With r2SCAN, we obtain for SrPdIn4 [Cmcm] a magnetic moment per atom of 0.00 Bohr magnetons per atom.
Calculations on TiPd3Si3 [C2/c, no. 15] with r2SCAN yield a formation enthalpy of -0.59 eV atom⁻¹.